{"formula": "gaseous ScI", "case": "name: scandium monoiodide", "xc": "r2SCAN-D4//ωB97X-D3(BJ)", "remark": "not checked against measurements; probably a little low, as the bonds to iodine come out too short", "anion VDE [eV]": 1.13}
{"formula": "non-crystalline In-Zn oxide of metal composition In:Zn = 1:3", "case": "O atom (bonded to 1 In and 3 Zn at 2.00 to 2.12 Å), quenched, defect-free, sample ID 4", "xc": "LAK on r2SCAN geometries", "remark": "such values missed their lab check; a learned potential made the glass; the sign means little, as η is near 1", "NQCC C_Q for ¹⁷O [MHz]": 1.36}
{"formula": "reaction Ni(CH2CHCH2)Cp(g) + 2 SiH4(g) → NiSi2(s) + CpH(g) + CH3CHCH2(g) + 3 H2(g)", "xc": "r2SCAN+rVV10//rev-vdW-DF2", "remark": "this method missed its lab check, putting depositions too far uphill", "reaction energy without zero-point or thermal corrections [eV]": -2.41, "thermodynamic driving force as ΔG of reaction at 200 °C, each gas at 1 bar [eV]": -3.49, "thermodynamic driving force as ΔG of reaction at 300 °C, each gas at 1 bar [eV]": -3.72, "thermodynamic driving force as ΔG of reaction at 400 °C, each gas at 1 bar [eV]": -3.95}
{"formula": "reaction MoCp(CO)2(NO)* + O* → Mo(CO)2(NO)* + cyclo[CH(O)CHCHCHCH]* on Mo(111)", "xc": "r2SCAN+rVV10//rev-vdW-DF2", "remark": "the same calculation in rev-vdW-DF2 missed its lab check; only an estimate, as no saddle converged", "activation barrier with respect to the separately adsorbed reactants [eV]": 2.36}